| compound | symmetry | system | theory | remark | result |
|---|---|---|---|---|---|
| FeAl(111) surface | #221 | slab thickness 16.4 Å, surface cell 1×1, ions relaxed, plane spacing d = 0.82 Å at the cut, as-cut terminations Fe and Al, Fe side, Fe atom nearest the vacuum | r2SCAN | a lower, probably false magnetic state was set aside | outward relaxation relative to the bulk-terminated position -0.26 angstrom; lateral atomic relaxation from the bulk-truncated position 0.00 angstrom; Bader charge -1.21 e; nearest Fe–Al separation 2.292 angstrom |
| Ti | #194 | alternating A- and B-type close-packed steps on the (0001) surface, (01-14) vicinal, Lt = 5.0 Å, two inequivalent monolayer steps in alternation, unreconstructed, Ti with coordination number 9 inside 3.41 Å | PBEsol | - | displacement u⊥ from the bulk lattice site (normal to the vicinal plane, positive outwards) 0.04 angstrom; average change from bulk in the lengths of bonds to neighboring atoms -0.8 %; occupied d-band center relative to the Fermi level -1.08 eV |
| Pt | #225 | surface step with line direction [010] on the (100) plane, vicinal (501), 9.8 Å terraces, step height 1 ML, no reconstruction, Pt site with CN = 11 for r_cut = 3.32 Å | PBEsol | - | displacement u⊥ from the bulk lattice site (normal to the vicinal plane, positive outwards) 0.08 angstrom; average change from bulk in the lengths of bonds to neighboring atoms -0.1 %; occupied d-band center relative to the Fermi level -3.18 eV |
| Ir | #225 | surface step with line direction [001] on the (110) plane, vicinal (650), 14.9 Å terraces, step height 1 ML, no reconstruction, Ir site with CN = 9 for r_cut = 3.25 Å | PBEsol | - | displacement u⊥ from the bulk lattice site (normal to the vicinal plane, positive outwards) -0.04 angstrom; average change from bulk in the lengths of bonds to neighboring atoms -0.8 %; occupied d-band center relative to the Fermi level -3.20 eV |
| Zr(0001) surface | #194 | 15.5 Å thick slab, relaxed (1×1) surface, cleaved between atomic layers 2.58 Å apart, Zr atom 2.45 Å below the topmost atom | r2SCAN | r2SCAN probably overstates the clean faces' magnetism | outward relaxation relative to the bulk-terminated position 0.06 angstrom; lateral atomic relaxation from the bulk-truncated position 0.00 angstrom; shortest Zr-Zr interatomic distance 3.081 angstrom; on-site magnetic moment m 0.06 μB |
| CuPd(110) surface | #221 | outermost Cu atom of a 16.9 Å thick slab, relaxed 1×1 surface cell, cleaved between atomic planes spaced 2.11 Å apart, both surfaces Cu/Pd-terminated | r2SCAN | - | outward relaxation relative to the bulk-terminated position -0.02 angstrom; lateral atomic relaxation from the bulk-truncated position 0.00 angstrom; Bader charge 0.20 e; nearest Cu–Pd separation 2.563 angstrom |
| SnO(001) surface | #129 | litharge structure, 19.1 Å slab, relaxed in the 1×1 cell, cut between atomic planes 2.48 Å apart, with Sn outermost on both sides, for the O atom 1.16 Å below the outermost atom | r²SCAN+rVV10 | - | outward relaxation relative to the bulk-terminated position 0.00 angstrom; lateral atomic relaxation from the bulk-truncated position 0.00 angstrom; Bader charge -1.33 e; nearest O–Sn separation 2.224 angstrom |
| Nb | Im-3m | (211) surface, 16.2 Å slab, relaxed in the 1×1 cell, cut between atomic planes 1.35 Å apart, for the Nb atom 2.48 Å below the outermost atom | r2SCAN | r2SCAN probably overstates the clean faces' magnetism | outward relaxation relative to the bulk-terminated position 0.00 angstrom; lateral atomic relaxation from the bulk-truncated position 0.08 angstrom; Bader charge 0.13 e; shortest Nb-Nb interatomic distance 2.613 angstrom |
| BaTiO3(101) surface | #99 | tetragonal perovskite structure, 17.2 Å slab, relaxed in the 1×1 cell, cut between atomic planes 0.05 Å apart, with O outermost on both sides, on one of the slab's two faces, for the Ba atom 1.06 Å below the outermost atom | r2SCAN | in r2SCAN the structure is unstable, or nearly so, even before it's strained; may depend on the slab's thickness | outward relaxation relative to the bulk-terminated position 0.08 angstrom; parallel (in-plane) displacement relative to the bulk-terminated site, smallest of its 2 distinct values 0.16 angstrom; Δr∥ from the bulk site, the larger of its 2 distinct values 0.21 angstrom; Bader charge 1.59 e; nearest Ba–O separation 2.652 angstrom |
| InP | F-43m | (111) surface, 20.5 Å slab, relaxed in the 1×1 cell, cut between atomic planes 2.56 Å apart, with In outermost on one side and P on the other, on the side cut with P outermost, for the outermost P atom | r2SCAN | may depend on the slab's thickness | outward relaxation relative to the bulk-terminated position -0.07 angstrom; lateral atomic relaxation from the bulk-truncated position 0.00 angstrom; Bader charge -0.74 e; nearest P–In separation 2.519 angstrom; on-site magnetic moment m 0.14 μB |
| WSi2 | - | surface step with line direction [1-11] on the (110) plane, C11b structure, unreconstructed, one layer high, from the vicinal (4 3 -1) surface with terraces 13.7 Å wide, second lowest-energy edge termination in PBEsol at midway chemical potentials, whose least coordinated atom is Si with 5 neighbours, with 1 more Si atom per period than the crystal and its terraces would have, mean over the Si atoms with 8 neighbours within 3.13 Å | PBEsol | - | displacement u⊥ from the bulk lattice site (normal to the vicinal plane, positive outwards) 0.01 angstrom; average change from bulk in the lengths of bonds to neighboring atoms 0.1 % |
| W | #229 | surface step with line direction [010] on the (100) plane, vicinal (301), 4.7 Å terraces, step height 1 ML, no reconstruction, W site with CN = 13 for r_cut = 3.28 Å | PBEsol | - | displacement u⊥ from the bulk lattice site (normal to the vicinal plane, positive outwards) 0.02 angstrom; average change from bulk in the lengths of bonds to neighboring atoms -0.5 %; occupied d-band center relative to the Fermi level -3.09 eV |
| Ni | #225 | surface step with line direction [010] on the (100) plane, vicinal (501), 8.7 Å terraces, step height 1 ML, no reconstruction, Ni site with CN = 9 for r_cut = 2.94 Å | PBEsol | - | displacement u⊥ from the bulk lattice site (normal to the vicinal plane, positive outwards) 0.02 angstrom; average change from bulk in the lengths of bonds to neighboring atoms -0.5 %; occupied d-band center relative to the Fermi level -1.81 eV; on-site magnetic moment m 0.71 μB |
| Co | P63/mmc | close-packed steps (A and B in turn) on the (0001) surface, unreconstructed, one layer high, from the vicinal (01-14) surface with terraces 4.2 Å wide, with two sorts of step in turn, for the Co atom with 11 neighbours within 2.92 Å | PBEsol | - | displacement u⊥ from the bulk lattice site (normal to the vicinal plane, positive outwards) 0.04 angstrom; average change from bulk in the lengths of bonds to neighboring atoms -0.4 %; occupied d-band center relative to the Fermi level -2.16 eV; on-site magnetic moment m 1.58 μB |
| ScN | Fm-3m | (110) surface, 15.9 Å slab, relaxed in the 1×1 cell, cut between atomic planes 1.59 Å apart, with Sc and N outermost on both sides, for the Sc atom 0.01 Å below the outermost atom | r2SCAN | - | outward relaxation relative to the bulk-terminated position -0.11 angstrom; lateral atomic relaxation from the bulk-truncated position 0.00 angstrom; Bader charge 1.79 e; nearest Sc–N separation 2.1 angstrom |
| ZrC(210) surface | #225 | outermost C atom of a relaxed 1×1 slab, Zr–C-terminated on both sides, thickness 15.8 Å, interlayer spacing 1.05 Å at the cleavage plane | r2SCAN | - | outward relaxation relative to the bulk-terminated position -0.11 angstrom; lateral atomic relaxation from the bulk-truncated position 0.14 angstrom; Bader charge -1.80 e; nearest C–Zr separation 2.169 angstrom |
| SiC(10-14) surface | #186 | 4H polytype, 16.5 Å slab, relaxed in the 1×1 cell, cut between atomic planes 0.16 Å apart, with Si outermost on one side and C on the other, on the side cut with Si outermost, for the outermost Si atom | r2SCAN | may depend on the slab's thickness | outward relaxation relative to the bulk-terminated position -0.04 angstrom; lateral atomic relaxation from the bulk-truncated position 0.62 angstrom; Bader charge 1.36 e; nearest Si–C separation 1.912 angstrom; on-site magnetic moment m 0.26 μB |
| KTaO3(100) surface | #221 | cubic perovskite structure, 16.0 Å slab, relaxed in the 1×1 cell, cut between atomic planes 2.00 Å apart, with K and O outermost on one side and Ta and O on the other, on the side cut with Ta and O outermost, for the O atom 2.07 Å below the outermost atom | r2SCAN | may depend on the slab's thickness | outward relaxation relative to the bulk-terminated position 0.13 angstrom; lateral atomic relaxation from the bulk-truncated position 0.00 angstrom; Bader charge -1.19 e; nearest O–Ta separation 1.817 angstrom |
| Si(10-10) surface | #194 | hexagonal-diamond structure, 19.9 Å slab, relaxed in the 1×1 cell, cut between atomic planes 2.21 Å apart, for the Si atom 0.53 Å below the outermost atom | r2SCAN | - | outward relaxation relative to the bulk-terminated position -0.46 angstrom; lateral atomic relaxation from the bulk-truncated position 0.26 angstrom; Bader charge -0.51 e; shortest Si-Si interatomic distance 2.222 angstrom |
| MoSi2 | - | step along [1-10] on the (110) surface, C11b structure, unreconstructed, one layer high, from the vicinal (3 3 -2) surface with terraces 11.7 Å wide, lowest-energy edge termination in PBEsol at midway chemical potentials, whose least coordinated atom is Si with 5 neighbours, with 1 more Si atom per period than the crystal and its terraces would have, for the Si atom with 5 neighbours within 3.13 Å | PBEsol | - | displacement u⊥ from the bulk lattice site (normal to the vicinal plane, positive outwards) -0.20 angstrom; average change from bulk in the lengths of bonds to neighboring atoms -1.9 % |
| VN(110) surface | #225 | 15.9 Å slab model cleaved across an interlayer gap of 1.45 Å, relaxed with (1×1) periodicity, each face ending in V and N, V atom 1.33 Å deeper than the atom nearest the vacuum | r2SCAN | a lower magnetic state may have been missed; in r2SCAN the structure is unstable, or nearly so, even before it's strained; may depend on the slab's thickness; r2SCAN probably overstates the clean faces' magnetism | outward relaxation relative to the bulk-terminated position 0.25 angstrom; lateral atomic relaxation from the bulk-truncated position 0.03 angstrom; Bader charge 1.70 e; nearest V–N separation 1.967 angstrom; on-site magnetic moment m 0.81 μB |